r²SCAN with spin-orbit coupling gives CrKr2F10 [R-3m] a Rashba character of the spin texture around the conduction band minimum in r²SCAN of 0.00 % and a valley splitting Δv of the valence band edge at the r²SCAN level of 0.000 meV. r²SCAN with spin-orbit coupling gives Cd3Zn5Br16 [C2, no. 5] a Rashba character of the spin texture around the conduction band minimum in r²SCAN of 0.00 % and a valley splitting Δv of the valence band edge at the r²SCAN level of 0.000 meV. r²SCAN with spin-orbit coupling predicts that InAl3Sb4 [P3m1, no. 156] has a Rashba character of the spin texture around the conduction band minimum in r²SCAN of 100 %, a fraction of the CBM spin texture along a single axis (r2SCAN) of 50 %, an overall proportion of CBM spin polarization along one axis from r2SCAN of 50 % and a valley splitting Δv of the valence band edge at the r²SCAN level of 0.000 meV.